DFT results

- RuTi (Pm-3m), bound N–vacancy pair, with the vacancy on the Ti site,: r2SCAN+rVV10 on rescaled r2SCAN geometries (remark: not checked against measurements) log10 of the vacancies per host atom needed to trap half of the N (100 °C) -8.0, log10 of the vacancies per host atom needed to trap half of the N (400 °C) -4.9, log10 of the vacancies per host atom needed to trap half of the N (800 °C) -3.4
- TiSi2 (Cmcm), bound N–vacancy pair, with the vacancy on the Si site,, energetically most favorable Si site: r2SCAN+rVV10 on rescaled r2SCAN geometries (remark: not checked against measurements) log10 of the vacancies per host atom needed to trap half of the N (100 °C) -8.5, log10 of the vacancies per host atom needed to trap half of the N (400 °C) -4.9, log10 of the vacancies per host atom needed to trap half of the N (800 °C) -3.3
- Mo3Si (Pm-3n), bound N–vacancy pair, with the vacancy on the Mo site,: PBEsol on rescaled r2SCAN geometries (remark: not checked against measurements) log10 of the vacancies per host atom needed to trap half of the N (100 °C) -25.2, log10 of the vacancies per host atom needed to trap half of the N (400 °C) -14.2, log10 of the vacancies per host atom needed to trap half of the N (800 °C) -9.1